GGA-PBEsol run on BiInCs2I6 (space group R3, rhombohedral), [1-100], [0001] shear strain component = +1.5% (remark: doubtful: the cells may differ in a second way, such as a distortion that only some of them made, so their differences needn't come from the stated change) finished: directional harmonic mean hole mass ⟨1/mh*⟩⁻¹ = 0.061 mₑ, E_strained − E_unstrained = -1.004 meV per atom, tangential stress = -0.106 GPa